Computed values

| formula | space group | system | functional | remark | result |
|---|---|---|---|---|---|
| sodium magnesium silicide Na$_2$MgSi | P6$_3$/mmc | - | HSE06+D3 | - | calculated least direct gap 0.83 eV; density 1.88 g/cm³; energy above competing phases -9 meV/atom |
| cuprous thiocyanate (CuSCN) | P6$_3$mc | - | a photodiode's simulation (drift-diffusion, with HSE06's gap and AMSET on r²SCAN's bands) | for evenly absorbed light, since the calculation absorbs none | photodiode bandwidth 1.55 GHz; saturation current density 208.0 A/cm² |
| WHgAsPSe$_2$ | P3m1 | - | r²SCAN+rVV10 | - | shear modulus 24 GPa; Young's modulus 60 GPa |
| PbSiF6 | R-3m | (11-20) surface | r²SCAN+rVV10 | - | ionization energy 9.53 eV |
| mercury indium telluride HgIn$_2$Te$_4$ | R3 | (01$\bar{1}$2)-oriented surface | r2SCAN | may be polar | surface energy 0.32 J/m² |
| palladium aluminum silicide PdAlSi | F$\bar{4}$3m | - | r2SCAN | - | width of the hyperbolic range of photon energy 0.00 eV; chroma C* 32; lightness L* 58; redness a* 31; yellowness b* -11; least plasma energy over polarisations 7.45 eV |
| dimolybdenum boride (Mo$_2$B) | Fddd | (010)-oriented surface | r2SCAN | - | work function 3.84 eV |
| AlHgMgAgO$_4$ | P2/m | - | r²SCAN with independent particles and HSE06's gap | - | spread of the onset of absorption between polarisations 0.14 eV; electronic permittivity by independent particles 5.61; limiting solar efficiency of a film 500 nm thick 8.3 %; absorption coefficient at 589 nm 0.00 per μm |
| zinc indium aluminum oxide Zn$_3$InAlO$_6$ | R3m | - | r2SCAN | - | bulk modulus 171 GPa |
| Mo$_2$Hf$_2$KRbCs$_2$N$_8$ (11$\bar{1}$) surface | P2$_1$ | - | r2SCAN | may be polar | surface energy 1.08 J/m² |
| lutetium tin selenide Lu$_3$SnSe$_2$ | Immm | (150)-oriented surface | r2SCAN | - | work function 3.13 eV |
| Gd2Si2O7 | C2/m | temperature: 300 | r2SCAN | without scattering by spins | lattice thermal conductivity in its best direction at 300 K by the Boltzmann equation in r2SCAN 8.41 W/(m K); mean lattice thermal conductivity with one isotope of each element at 300 K by the Boltzmann equation in r2SCAN 6.23 W/(m K); lattice thermal conductivity along a at 300 K by the Boltzmann equation in r2SCAN 8.32 W/(m K); lattice thermal conductivity along b at 300 K by the Boltzmann equation in r2SCAN 4.20 W/(m K); lattice thermal conductivity along c at 300 K by the Boltzmann equation in r2SCAN 5.97 W/(m K) |